Simulation summary

Ir(111) with one fcc-bound O atom per four top-layer Ir atoms (2×2 periodicity), F atom (bonded to C; one of 5 alike) of intact adsorbed hexafluorobutadiene, coverage 0.98 per nm² by PBEsol ΔSCF on r2SCAN+rVV10 geometries (remark: its lab check passed, but had no case like this; at best metastable, as a reacted form is lower; a bond of the surface opens) -> core-level F 1s binding energy (from the Fermi level, calibrated to one measured line) 686.04 eV
hydroxylated monoclinic HfO₂(-111) surface (2.3 terminal OH/nm², 2.3 bridging OH/nm²), F atom (bonded to B) of intact adsorbed BF3, coverage 0.76 per nm² by HSE06 ΔSCF on r2SCAN+rVV10 geometries (remark: its lab check passed, but had no case like this) -> core-level F 1s binding energy (from the vacuum level of the adsorbate-free surface, calibrated to one measured line) 691.41 eV
bare RuAl(110), F atom (bonded to Al and Ru of the surface; one of 2 alike) of reacted NF3 (split into N (on Al and Ru) and 3 × F (on Al and Ru)), coverage 1.00 per nm² by PBEsol ΔSCF on r2SCAN+rVV10 geometries (remark: its lab check passed, but had no case like this; other products may be lower) -> core-level F 1s binding energy (from the Fermi level, calibrated to one measured line) 684.11 eV
amorphous Al2O3 with 7.2 F per nm², surface F atom (bonded to Al, and to In of the adsorbate; 0.1 Å below the adsorbate-free surface's top heavy atom; one of 2 alike) beside reacted InMe3 (split into C2H6In (on F) and CH3 (on Al)), coverage 0.90 per nm² by r2SCAN ΔSCF on r2SCAN+rVV10 geometries (remark: its lab check passed, but had no case like this; one small patch, and a learned potential made the glass; the surface is metastable, as it has a lower form; other products may be lower) -> core-level F 1s binding energy (from the vacuum level of the adsorbate-free surface, calibrated to one measured line) 692.60 eV
structurally distorted (100)-oriented cubic TaN with a bare surface, F atom (bonded to Ta of the surface) of reacted HF (split into F (on Ta) and H (on Ta)), coverage 0.65 per nm² by PBEsol ΔSCF on r2SCAN+rVV10 geometries (remark: its lab check passed, but had no case like this; the thin slab distorts; the surface is metastable, as it has a lower form; the slab is probably too thin, so it may be 0.4 eV off; other products may be lower) -> core-level F 1s binding energy (from the Fermi level, calibrated to one measured line) 684.27 eV
AlN(0001) surface with 3/4 of the topmost Al atoms terminated by NH₂ and the remaining 1/4 by NH₃, F atom (no bond to the surface; accepting 3 H bonds from N) of reacted XeF2 (split into Xe (with no bond to the surface), F (with no bond to the surface) and F (on Al)), coverage 1.00 per nm² by r2SCAN ΔSCF on r2SCAN+rVV10 geometries (remark: its lab check passed, but had no case like this; the slab has an unscreened polarization field; the slab's own field lowers the top's lines by roughly 0.55 eV against the substrate's; other products may be lower) -> core-level F 1s binding energy (from the vacuum level of the adsorbate-free surface, calibrated to one measured line) 686.17 eV
amorphous InGaZnO4 with 6.9 OH per nm², F atom (bonded to Ga of the surface; accepting an H bond from O) of reacted HF (split into F (on Ga) and H (on O)), coverage 0.86 per nm² by PBEsol ΔSCF on r2SCAN+rVV10 geometries (remark: its lab check passed, but had no case like this; one small patch, and a learned potential made the glass; the surface is metastable, as it has a lower form; other products may be lower) -> core-level F 1s binding energy (from the vacuum level of the adsorbate-free surface, calibrated to one measured line) 689.20 eV
bare Ru(0001), F atom (bonded to Hf, and to Ru of the surface; one of 3 alike) of intact adsorbed HfF4, coverage 0.99 per nm² by RPBE ΔSCF on r2SCAN+rVV10 geometries (remark: its lab check passed, but had no case like this) -> core-level F 1s binding energy (from the Fermi level, calibrated to one measured line) 683.99 eV
uncovered (0001) face of cobalt, F atom (bonded to 3 Co of the surface) of reacted MoF6 (split into F5Mo (on Co) and F (on Co)), coverage 1.19 per nm² by PBEsol ΔSCF on r2SCAN+rVV10 geometries (remark: its lab check passed, but had no case like this; other products may be lower) -> core-level F 1s binding energy (from the Fermi level, calibrated to one measured line) 683.72 eV
bare Si(100) p(2×2) surface with tilted dimers, F atom (bonded to Si of the surface; one of 2 alike) of reacted octafluorocyclobutane (split into C4F6 (with no bond to the surface) and 2 × F (on Si)), coverage 0.85 per nm² by HSE06 ΔSCF on r2SCAN+rVV10 geometries (remark: its lab check passed, but had no case like this; other products may be lower) -> core-level F 1s binding energy (from the vacuum level of the adsorbate-free surface, calibrated to one measured line) 690.32 eV
Mo(110)-(2×1)-O (θ = 1/2, 3-fold hollow sites), F atom (bonded to Hf, and to Mo of the surface; one of 2 alike) of intact adsorbed HfF4, coverage 0.89 per nm² by PBEsol ΔSCF on r2SCAN+rVV10 geometries (remark: its lab check passed, but had no case like this) -> core-level F 1s binding energy (from the Fermi level, calibrated to one measured line) 684.56 eV
pristine NiAl(110), F atom (bonded to Al of the surface; one of 2 alike) of reacted SF6 (split into F3S (on Ni) and 3 × F (on Al)), coverage 1.08 per nm² by r2SCAN ΔSCF on r2SCAN+rVV10 geometries (remark: its lab check passed, but had no case like this; other products may be lower) -> core-level F 1s binding energy (from the Fermi level, calibrated to one measured line) 683.47 eV
α-cristobalite SiO₂(101) with 4.9 Q³ silanols/nm², F atom (bonded to Ga) of intact adsorbed GaF3, coverage 0.61 per nm² by r2SCAN ΔSCF on r2SCAN+rVV10 geometries (remark: its lab check passed, but had no case like this) -> core-level F 1s binding energy (from the vacuum level of the adsorbate-free surface, calibrated to one measured line) 690.89 eV
pristine β-Si₃N₄(0001), F atom (in F4W; bonded to W; one of 3 alike) of reacted WF6 (split into F4W (on N and Si) and 2 × F (on Si)), coverage 0.67 per nm² by r2SCAN ΔSCF on r2SCAN+rVV10 geometries (remark: its lab check passed, but had no case like this; the surface is metastable, as it has a lower form; other products may be lower; less sure, as electrons probably drifted into a level that the hole pulls down) -> core-level F 1s binding energy (from the vacuum level of the adsorbate-free surface, calibrated to one measured line) 692.24 eV
pristine TiN(100), F atom (in C5H2F5O2; bonded to C, and to Ti of the surface) of reacted hexafluoroacetylacetone (enol) (split into C5H2F5O2 (on Ti) and F (on Ti)), coverage 0.86 per nm² by RPBE ΔSCF on r2SCAN+rVV10 geometries (remark: its lab check passed, but had no case like this; other products may be lower) -> core-level F 1s binding energy (from the Fermi level, calibrated to one measured line) 687.81 eV
pristine MgO(100), F atom (bonded to 2 Mg of the surface) of reacted F2 (split into 2 × F (on Mg)), coverage 0.71 per nm² by HSE06 ΔSCF on r2SCAN+rVV10 geometries (remark: its lab check passed, but had no case like this; other products may be lower) -> core-level F 1s binding energy (from the vacuum level of the adsorbate-free surface, calibrated to one measured line) 687.75 eV